{"formula": "PoGa2Se4", "sg": "I4/m", "xc": "PBEsol", "bulk modulus K [GPa]": 22}
{"formula": "hafnium platinum sulfide (Hf2PtS6)", "sg": "C2/m", "xc": "MACE-MPA-0+D3(BJ) (machine-learned potential)", "bulk modulus K [GPa]": 43}
{"formula": "Na2SnCl4", "sg": "Cmmm", "xc": "PET-OMat-S (machine-learned potential)", "bulk modulus K [GPa]": 15}
{"formula": "intermetallic WPd4", "sg": "I4/m", "xc": "MACE-MPA-0 (machine-learned potential)", "bulk modulus K [GPa]": 213}
{"formula": "SrCaGe4O10", "sg": "P1", "xc": "MACE-MPA-0 (machine-learned potential)", "bulk modulus K [GPa]": 127}
{"formula": "TaPt", "sg": "P4/nmm", "xc": "PBEsol", "bulk modulus K [GPa]": 254}
{"formula": "YHOS", "sg": "P21/m", "xc": "r²SCAN", "bulk modulus K [GPa]": 75}
{"formula": "SnO2", "sg": "Fd-3m", "xc": "r²SCAN", "bulk modulus K [GPa]": 96, "experiment": "SnO2 (cassiterite (rutile structure), P42/mnm): bulk modulus 212.3 GPa (298 K, adiabatic)"}
{"formula": "intermetallic La2Pd4InAl", "sg": "P-3m1", "xc": "PET-OMat-S (machine-learned potential)", "bulk modulus K [GPa]": 80}
{"formula": "strontium copper antimonide (Sr2CuSb)", "sg": "I4/mmm", "xc": "PBEsol", "bulk modulus K [GPa]": 38}
{"formula": "magnesium cadmium telluride (MgCdTe2)", "sg": "I-42d", "xc": "HSE06", "bulk modulus K [GPa]": 38}
{"formula": "cubic cesium silver iron chloride", "xc": "MACE-MPA-0 (machine-learned potential)", "remark": "not the ground state", "bulk modulus K [GPa]": 24}
{"formula": "tin cadmium telluride (Sn3CdTe4)", "sg": "Cmmm", "xc": "r²SCAN", "bulk modulus K [GPa]": 46}
{"formula": "tantalum molybdenum carbide (TaMoC2)", "sg": "P2", "xc": "PET-OMAD-S (machine-learned potential)", "bulk modulus K [GPa]": 298}
{"formula": "MgGeSbAs", "sg": "I212121", "xc": "PET-OMat-S+D3(BJ) (machine-learned potential)", "bulk modulus K [GPa]": 48}
{"formula": "lanthanum iridium rhodium antimonide (LaIrRhSb2)", "sg": "P4/nmm", "xc": "SevenNet-l3i5 (machine-learned potential)", "bulk modulus K [GPa]": 110}
{"formula": "intermetallic TiMnIrSn", "sg": "F-43m", "xc": "PET-OMat-S (machine-learned potential)", "bulk modulus K [GPa]": 206}
{"formula": "SrNiAl2", "sg": "R3m", "xc": "PBEsol", "bulk modulus K [GPa]": 59}
{"formula": "K4Pt2TeSe3", "sg": "Cm", "xc": "PET-OMAD-S (machine-learned potential)", "bulk modulus K [GPa]": 28}
{"formula": "Zr2Pt2GeSi", "sg": "R3m", "xc": "PBE0", "bulk modulus K [GPa]": 167}
{"formula": "intermetallic Ti2MoFe", "sg": "P4/mmm", "xc": "PBEsol", "bulk modulus K [GPa]": 196}
{"formula": "intermetallic PtNi4CuAl4", "sg": "Amm2", "xc": "PET-OMat-S (machine-learned potential)", "bulk modulus K [GPa]": 166}
{"formula": "intermetallic LaAg4Al2", "sg": "I4/mmm", "xc": "MACE-MPA-0 (machine-learned potential)", "bulk modulus K [GPa]": 79}
{"formula": "intermetallic Pd3Cd", "sg": "P63/mmc", "xc": "r²SCAN", "bulk modulus K [GPa]": 151}
{"formula": "intermetallic Ta4W3Mo4", "sg": "C2/m", "xc": "PET-OMAD-S (machine-learned potential)", "bulk modulus K [GPa]": 240}
{"formula": "Al2Si2SO5", "sg": "Cm", "xc": "r²SCAN", "bulk modulus K [GPa]": 143}
{"formula": "calcium vanadium chromium boride (CaVCrB6)", "sg": "Imm2", "xc": "MACE-MPA-0 (machine-learned potential)", "bulk modulus K [GPa]": 215}
{"formula": "intermetallic TiFeCuAl", "sg": "F-43m", "xc": "EAM (force field)", "bulk modulus K [GPa]": 92}
{"formula": "AgTlS2", "sg": "C2/m", "xc": "PBEsol", "bulk modulus K [GPa]": 78}
{"formula": "zinc indium selenide", "sg": "P-42m", "xc": "vdW-DF", "bulk modulus K [GPa]": 32}
{"formula": "intermetallic BaCa2Zn11", "sg": "Immm", "xc": "PBEsol", "bulk modulus K [GPa]": 60}
{"formula": "lead manganese iodide (PbMn2I6)", "sg": "C2/m", "xc": "rVV10", "bulk modulus K [GPa]": 19}